formula  case  functional  remark  result
amorphous In-Ga-Zn-O (In:Ga:Zn = 2:1:3)  In atom (with a share of the trapped electrons; neighbours O at 2.16, 2.17, 2.23, 2.28 and 2.31 Å; nearest metal Ga at 2.87 Å; 2.14 Å from the defect) at an O vacancy (charge 0; the missing O was bonded to 2 In, 1 Ga and 1 Zn; nearest metals Ga at 1.7 Å, In at 2.1 Å, In at 2.4 Å, Zn at 2.7 Å and Zn at 2.9 Å)  LAK on r²SCAN geometries  such values missed their lab check, which had only other elements; a learned potential made the glass; it may ionize in a larger cell  ¹¹⁵In nuclear quadrupole coupling constant (C_Q) 220 MHz; quadrupolar asymmetry parameter ηQ 0.30
amorphous In-Ga-Zn-O (In:Ga:Zn = 3:1:1)  In atom (bonded to 5 O; 3.66 Å from the defect) at an O vacancy holding one H (charge +1; as H on metal; the missing O was bonded to 2 In and 1 Zn; nearest metals In at 1.9 Å, In at 2.2 Å, Zn at 3.0 Å, Ga at 3.2 Å and In at 3.7 Å)  DFT (r2SCAN)  such values missed their lab check, which had only other elements; a learned potential made the glass; includes a lasting rearrangement of the glass  ¹¹⁵In nuclear quadrupole coupling constant (C_Q) -269 MHz; quadrupolar asymmetry parameter ηQ 0.31
a-InGaO (In:Ga = 3:1)  In atom (bonded to 6 O; 3.12 Å from the defect) at interstitial H (charge +1; as a hydroxyl; nearest metals In at 2.8 Å, Ga at 2.9 Å, In at 2.9 Å, In at 3.1 Å and In at 3.1 Å)  LAK on r²SCAN geometries  such values missed their lab check, which had only other elements; a learned potential made the glass; includes a lasting rearrangement of the glass  ¹¹⁵In nuclear quadrupole coupling constant (C_Q) 251 MHz
amorphous In-Ga-Zn oxide (In:Ga:Zn = 5:1:6)  In atom (bonded to 5 O; 3.82 Å from the defect) at an O vacancy holding one H (charge -1; as H on metal; the missing O was bonded to 2 In and 2 Zn; nearest metals In at 1.6 Å, In at 1.9 Å, In at 2.5 Å, Zn at 2.5 Å and Zn at 2.8 Å)  DFT (r2SCAN)  such values missed their lab check, which had only other elements; a learned potential made the glass; it may ionize in a larger cell; metals trap two of the electrons, and in HSE06 such forms are almost never as stable as charge +1; includes a lasting rearrangement of the glass  ¹¹⁵In nuclear quadrupole coupling constant (C_Q) 234 MHz; quadrupolar asymmetry parameter ηQ 0.80
amorphous In-Ga-Zn oxide (In:Ga:Zn = 4:1:1)  In atom (bonded to 5 O; to 6 O without the defect; 3.93 Å from the defect) at interstitial H (charge +1; as a hydroxyl; nearest metals Zn at 2.3 Å, In at 2.6 Å, Ga at 2.7 Å, In at 2.7 Å and In at 2.9 Å)  HSE06 on r²SCAN geometries  such values missed their lab check, which had only other elements; a learned potential made the glass; includes a lasting rearrangement of the glass; the sign means little, as η is near 1  ¹¹⁵In nuclear quadrupole coupling constant (C_Q) 76 MHz
low-density a-InGaZnO4 (ρ = 5.24 g/cm³)  In atom (bonded to 5 O and 1 H; to 5 O without the defect; 2.26 Å from the defect) at an O vacancy holding two H (charge 0; as two H on metals; the missing O was bonded to 1 In, 1 Ga and 1 Zn; nearest metals Ga at 1.7 Å, Zn at 1.8 Å, In at 2.7 Å, Zn at 2.8 Å and In at 3.5 Å)  LAK on r²SCAN geometries  such values missed their lab check, which had only other elements; a learned potential made the glass  ¹¹⁵In nuclear quadrupole coupling constant (C_Q) 219 MHz
amorphous In-Zn oxide (In:Zn = 1:3)  In atom (bonded to 5 O; 3.67 Å from the defect) at an O vacancy (charge 0; the missing O was bonded to 1 In and 3 Zn; nearest metals In at 1.7 Å, Zn at 1.8 Å, Zn at 1.9 Å, Zn at 2.3 Å and Zn at 3.4 Å)  HSE06 on r²SCAN geometries  such values missed their lab check, which had only other elements; a learned potential made the glass  ¹¹⁵In nuclear quadrupole coupling constant (C_Q) 320 MHz
In2O3 in the amorphous phase  In atom (neighbours O at 2.05, 2.14, 2.15, 2.35 and 2.55 Å; H at 1.84 Å; nearest metal In at 3.18 Å; 1.84 Å from the defect) at interstitial H (charge -1; as H on metal; nearest metals In at 1.8 Å, In at 2.0 Å, In at 2.8 Å, In at 3.2 Å and In at 3.3 Å)  DFT (r2SCAN)  such values missed their lab check, which had only other elements; a learned potential made the glass; usually not the lowest form at this charge; the sign means little, as η is near 1  ¹¹⁵In nuclear quadrupole coupling constant (C_Q) 268 MHz; quadrupolar asymmetry parameter ηQ 0.99